Computed values

Formula	Symmetry	experiment	Theory	Incompressibility [GPa]
Rh2Co2NiPtAl6	Imm2, no. 44	-	PET-OMat-S (machine-learned potential)	173
CdHg2ZnS4	Cm, no. 8	-	GGA-PBE	55
CoCu	C2/m, no. 12	-	PET-OMat-S (machine-learned potential)	169
Rb2MnHgF6	Fm-3m, no. 225	-	PET-OMat-S (machine-learned potential)	52
BaSrMgWO6	F-43m, no. 216	-	GGA-PBE	126
NaLi2N3C3O3	Cm, no. 8	-	GGA-PBE	18
BaSrHfTiO6	F-43m, no. 216	-	SevenNet-l3i5 (machine-learned potential)	162
Ag2In5	C2/m, no. 12	-	PET-MAD-S 1.6 (machine-learned potential)	51
cubic perovskite CsHgF3	-	-	SevenNet-l3i5 (machine-learned potential)	48
Ga2Al2As3P	Fmm2	-	SevenNet-l3i5 (machine-learned potential)	68
LaYGeI2	P2/m	-	PET-OMAD-S+D3(BJ) (machine-learned potential)	31
In3PAsSb	P3m1, no. 156	-	GGA-PBEsol	54
HfTiSi6O16	C2, no. 5	-	MACE-MPA-0 (machine-learned potential)	18
tungsten trioxide	Cmcm, no. 63	WO3 (P21/c): bulk modulus 27 GPa	r²SCAN	159
GaAlAsSb	Pmm2	-	PET-OMat-S (machine-learned potential)	53
WMoGeSi3	Amm2, no. 38	-	SevenNet-0 (machine-learned potential)	196
Fe2Ni3	C2/m, no. 12	-	EAM (force field)	186
Sc2TaNbO8	P2, no. 3	-	MACE-MPA-0 (machine-learned potential)	162
magnesium metasilicate	C2/m, no. 12	MgSiO3 (orthorhombic perovskite, Pnma): bulk modulus 254 GPa	SevenNet-l3i5 (machine-learned potential)	119
Sc3CuS3TeSe	P-6, no. 174	-	MACE-MPA-0 (machine-learned potential)	37
zinc-blende CdTe	F-43m	bulk modulus 42.1 GPa	optB88-vdW	38
SnGeSi2O8	C2, no. 5	-	MACE-MPA-0 (machine-learned potential)	18
Sc2InGa3Al6P12	P1, no. 1	-	PET-OMat-S (machine-learned potential)	72
ordered PdTe0.5Se1.5	P21, no. 4	-	PET-OMat-S (machine-learned potential)	73
Te7Se5	P1, no. 1	-	PET-OMat-S+D3(BJ) (machine-learned potential)	31
Cd2Zn2SSe3	Pm	-	GGA-PBEsol	60
CaMgGe	F-43m	-	PET-OMat-S (machine-learned potential)	36
CdHg3SeSTe2	Cm	-	Stillinger-Weber (force field)	49
Zr2TiNbN4	C2/m, no. 12	-	PET-MAD-S 1.6 (machine-learned potential)	228
ordered InSe0.5S0.5	C2/m, no. 12	-	DFT-LDA	43
Li2AlBS4	I-4, no. 82	-	GGA-PBE	57
NbWS3Se	P3m1, no. 156	-	vdW-DF	42